a free-standing (101) film of 5 cation layers cut from polar orthorhombic (Pca21) ZrO2, polar axis c, bare, faces named by its polarization as cut
functional: r²SCAN+rVV10
remark: not checked against measurements; the film left that phase as it relaxed, and what it became depends on the search
vertical distance from cation layer 1 to cation layer 2, counted from the surface with positive bound charge: 1.497 angstrom
vertical distance from cation layer 2 to cation layer 3, counted from the surface with positive bound charge: 2.053 angstrom
vertical distance from cation layer 3 to cation layer 4, counted from the surface with positive bound charge: 2.048 angstrom
vertical distance from cation layer 4 to cation layer 5, counted from the surface with positive bound charge: 1.500 angstrom

gas-phase reaction SiBr3Cl → SiBr3 + Cl
functional: PBE0-D3(BJ)
remark: not checked against measurements
ΔHr(T = 298 K): 426.0 kJ mol⁻¹
entropy change of the reaction at 298 K and 1 bar: 142 J/(mol K)